Simulation summary

A V$_{Pd}^{×}$ center in BaPdGe$_2$ (space group R$\bar{3}$m, #166) (52-atom supercell, elemental reference states) was studied in PBEsol, where its formation enthalpy equals 1.95 eV.